DFT results

VTe₃ [No. 63] by r²SCAN+rVV10 → enthalpy of formation -0.25 eV atom⁻¹
InGaZnO₄ [No. 10], Sn–H defect pair (Sn_Ga–Hᵢ), ordered alloy by PBE0 → E_bind for Sn_Ga⁺ + Hᵢ⁺ ⇌ (Sn_Ga-Hᵢ)²⁺ (positive means attraction) -0.45 eV
Rb4ThMo4O16 [C2/c], Rb on Th's site by r²SCAN with HSE06 band edges → unpaired electron number in the q = +1 state 0.00, unpaired electron number in the q = 0 state 1, unpaired electron number in the q = -1 state 0.00, unpaired electron number in the q = -2 state 1, unpaired electron number in the q = -3 state 0.00
Nb₆Zn₇ [No. 166], (011̄2) surface plane, terminated by NbZn₂ over Nb by DFT (r2SCAN) → isotropic part of the surface stress tensor (positive for tension) 1.5 N/m
Ti4MoC4 [I4/m], (101) surface, ending in Ti over C and Ti by DFT (r2SCAN) → change in distance of the outermost Ti atoms from the slab midplane on relaxation -0.16 Å
Bi₂TeS₂ [No. 160], N on the S site (NS), 3a site (0, 0, 0.83), most favorable growth conditions for the defect by r²SCAN+rVV10 with HSE06 band edges → defect formation energy with EF halfway between the VBM and CBM 2.99 eV
V₆SiSb [No. 200], (111) surface plane, terminated by a half-occupied layer of Si over 3 V by DFT (r2SCAN) → change in distance of the outermost Si atoms from the slab midplane on relaxation -0.38 Å
ordered Ga₀.₈₇₅Al₀.₁₂₅P [No. 216], O on the P site (OP), reduced coordinates (0.38, 0.38, 0.38), position 16e by r²SCAN with HSE06 band edges → (+/0) thermodynamic transition level above the valence band edge 1.17 eV, (+/0) thermodynamic transition level below the conduction band edge 1.10 eV, (0/−) thermodynamic transition level above the valence band edge 1.50 eV, (0/−) thermodynamic transition level below the conduction band edge 0.77 eV
NH4CsF2 [Pnma], S on F's site, site 4c at 0.26 0.25 0.5 by hybrid DFT (HSE06) (remark: further charges may be stable) → (3+/+) thermodynamic transition level above the valence band edge 2.36 eV, (3+/+) thermodynamic transition level below the conduction band edge 5.35 eV, (+/0) thermodynamic transition level above the valence band edge 3.36 eV, (+/0) thermodynamic transition level below the conduction band edge 4.36 eV, (0/−) thermodynamic transition level above the valence band edge 4.35 eV, (0/−) thermodynamic transition level below the conduction band edge 3.37 eV
Ta2Co2AlSb [I-42d], (110) surface, ending in Ta2Co2AlSb over Ta2Co2AlSb, from the bulk band edges by hybrid DFT (HSE06) → EA 3.54 eV
Pd₃Te₂ [No. 63], Mn at infinite dilution by DFT (r2SCAN) (remark: it replaces Pd) → enthalpy of solution at saturation 0.41 eV, ΔV 3.1 Å³ per solute atom, magnetic moment m of the solute 4.1 μ_B
ordered GaSb₀.₁₂₅As₀.₈₇₅ [No. 216], (100) surface plane, terminated by a half-occupied layer of Ga over SbAs₃, from the bulk band edges by DFT (r2SCAN) → ionization potential (IP) 4.68 eV
Cu₂ZnIn₂S₅ [No. 8], N on the S site (NS), on the 2a site, fractional coordinates 0.3, 0, 0.53 by hybrid DFT (HSE06) → (0/−) thermodynamic transition level above the valence band edge 0.09 eV, (0/−) thermodynamic transition level below the conduction band edge 1.07 eV
GaN, Bi on the Ga site (BiGa) by hybrid DFT (HSE06) (remark: further charges may be stable) → (2+/+) thermodynamic transition level above the valence band edge 1.37 eV, (2+/+) thermodynamic transition level below the conduction band edge 1.82 eV, (+/0) thermodynamic transition level above the valence band edge 2.03 eV, (+/0) thermodynamic transition level below the conduction band edge 1.17 eV
β-Ga₂O₃ [No. 12], Si–H defect pair (Si_Ga–Hᵢ) by hybrid DFT (HSE06) → E_bind for Fermi level at the host's own trapped hole's level (positive means attraction) -0.30 eV, E_bind for Fermi level in the middle of the gap (positive means attraction) -0.30 eV, E_bind for Fermi level at the conduction band minimum (positive means attraction) 0.08 eV, E_bind for neutral pair from neutral constituents (positive means attraction) 0.08 eV
Ag₂GeTe₂S [No. 36], Te antisite on the S site (TeS) by r²SCAN+rVV10 with HSE06 band edges (remark: Its formation energy is below zero at every Fermi level, so either the crystal takes up this defect in bulk, or a competing phase that would limit it isn't listed) → unpaired electron number in the q = 0 state 0.00, unpaired electron number in the q = -1 state 1